DFT results

Within HSE06+SOC, the In0.25Al0.4375Ga0.3125N/GaN heterojunction (substrate: GaN(0001)) (remark: this method failed a lab check: barrier for holes) is found to have a band offset VBM(In0.25Al0.4375Ga0.3125N) − VBM(GaN) of -0.100 eV. Within HSE06+SOC, In0.0625Al0.9375N/In0.25Al0.5625Ga0.1875N on GaN(0001) (remark: this method failed a lab check: barrier for holes) is found to have a band offset VBM(In0.0625Al0.9375N) − VBM(In0.25Al0.5625Ga0.1875N) of -0.329 eV. the GaN/In0.375Al0.625N heterojunction (substrate: ZnO(0001)) was studied in HSE06+SOC (remark: this method failed a lab check: barrier for holes), where its band offset VBM(GaN) − VBM(In0.375Al0.625N) equals 0.190 eV.